First-principles data

* trigonal YAgS2(11-20) slab (space group #156), film thickness 4.0 Å: vdW-DF3-opt1 electron affinity 3.61 eV